Computed values

Crystal	Symmetry	Functional	Volume [Å³ per atom]
Mg<sub>3</sub>RuO<sub>5</sub>	No. 67	r²SCAN	11
Zn<sub>2</sub>Ni<sub>2</sub>O<sub>3</sub>(O<sub>2</sub>)	No. 166	r2SCAN+U	10
CaAgCuCl<sub>4</sub>	No. 74	r²SCAN	23
Mn<sub>3</sub>F<sub>10</sub>	No. 65	r2SCAN+U	13
FeIrGa	No. 12	r2SCAN+rVV10	13
NbRe<sub>2</sub>Rh<sub>5</sub>	No. 59	r²SCAN	14
Er2FeNiC2	P42/mmc	r²SCAN	15
La2Ge3N4	P-421m	r²SCAN	17